First-principles data

Task: estimate the DFT (r2SCAN) result for hexagonal Al1 C2 Ge1 Mo4 (P-6m2) (+2.4% biaxial strain in the (10-10) plane, other dimensions held).
Answer: DOS within ~0.2 eV of E_F 0.587 states/eV per atom, energy difference ΔE with respect to the unstrained lattice 22.78 meV atom⁻¹ and average in-plane stress (tensile positive) 10.67 GPa

Q: What does vdW-DF-C09 give for rhombohedral ordered Sn0.6Si0.4 (R-3m) (-2% biaxial strain in the (0001) plane)?
A: The DOS within ~0.2 eV of E_F is 0.088 states/eV per atom, the energy difference ΔE with respect to the unstrained lattice is 8.809 meV atom⁻¹ and the average in-plane stress (tensile positive) is -2.350 GPa.

Task: estimate the optB88-vdW result for tetragonal Al3 Au1 Cu2 (P4/mmm).
Answer: DOS within ~0.2 eV of E_F 0.246 states/eV per atom

Task: estimate the SOGGA11 result for orthorhombic C2 Fe1 Y1 (Amm2).
Answer: DOS within ~0.2 eV of E_F 0.627 states/eV per atom, mean carrier speed at the Fermi energy 1.973 10⁵ m/s, spin polarization near the Fermi level -19.09 % and maximum local spin moment 0.680 μB

Task: estimate the r2SCAN+SOC result for fcc Fe (Fm-3m) (-0.5% uniaxial strain along [110]).
Answer: DOS within ~0.2 eV of E_F 0.801 states/eV per atom, maximum local spin moment 2.849 μB and magnitude of the largest atomic orbital magnetic moment 0.040 μB
In experiments on unstrained Fe (γ, Fm-3m), the ordered moment is 0.7 μB (for Fe, neutron diffraction).

Task: estimate the mBEEF result for trigonal Cu2 Ru1 (P-3m1).
Answer: DOS within ~0.2 eV of E_F 0.752 states/eV per atom and mean carrier speed at the Fermi energy 4.595 10⁵ m/s

Q: What does hybrid DFT (HSE06) give for BaCaSnBiO6 (F-43m) (at 9 GPa)?
A: The DOS within ~0.2 eV of E_F is 0.091 states/eV per atom.

Task: estimate the DFT (PBEsol) result for CuCN2 (R-3m) (-1.5% uniaxial strain along [0001]).
Answer: DOS within ~0.2 eV of E_F 0.479 states/eV per atom, mean carrier speed at the Fermi energy 3.958 10⁵ m/s, energy difference ΔE with respect to the unstrained lattice 2.055 meV atom⁻¹ and tension-positive uniaxial stress -4.425 GPa

Task: estimate the DFT (LDA) result for tetragonal Co4 Cu3 Si1 (I4/mmm).
Answer: DOS within ~0.2 eV of E_F 1.078 states/eV per atom, spin polarization near the Fermi level -70.39 % and maximum local spin moment 0.741 μB

Q: What does hybrid DFT (HSE06) give for MoW2Se3Te3 (P3m1) (at 3 GPa)?
A: The DOS within ~0.2 eV of E_F is 0.220 states/eV per atom.

Task: estimate the vdW-DF3-opt2 result for Mo3W3Si2 (R32).
Answer: DOS within ~0.2 eV of E_F 0.461 states/eV per atom

Task: estimate the DFT (PBEsol) result for monoclinic Ag7 Al3 (C2/m) (remark: doubtful).
Answer: DOS within ~0.2 eV of E_F 0.238 states/eV per atom

Q: What does r2SCAN+D3(BJ) give for rocksalt HgS (Fm-3m)?
A: The DOS within ~0.2 eV of E_F is 0.430 states/eV per atom, the mean carrier speed at the Fermi energy is 5.321 10⁵ m/s, the Hill shear modulus is 18.79 GPa, the Young's modulus (Voigt–Reuss–Hill average) is 52.34 GPa, the Voigt-Reuss-Hill Poisson ratio ν_VRH is 0.393 and the longitudinal sound speed in the polycrystalline material is 3.384 km/s.
Experiment gives HgS (cinnabar, P3121) a longitudinal speed of sound of 2.4 km/s.

Q: What does rMS-RPBEl give for tetragonal Ga1 Pd5 Zr1 (P4/mmm) (-1% uniaxial strain along [001])?
A: The DOS within ~0.2 eV of E_F is 0.176 states/eV per atom.

Q: What does BEEF-vdW give for trigonal S4 Sn2 Te2 Zr1 (P-3m1) (-1.5% uniaxial strain along [11-20])?
A: The DOS within ~0.2 eV of E_F is 0.304 states/eV per atom.

Q: What does DFT (r2SCAN) give for L12 Fe3Pt (Pm-3m) (remark: doubtful: this method may have relaxed the cell to another structure than the given one)?
A: The DOS within ~0.2 eV of E_F is 0.710 states/eV per atom, the mean carrier speed at the Fermi energy is 3.430 10⁵ m/s, the spin polarization near the Fermi level is -69.49 %, the C11 is 178.2 GPa, the C12 is 244.6 GPa and the C13 is 155.9 GPa.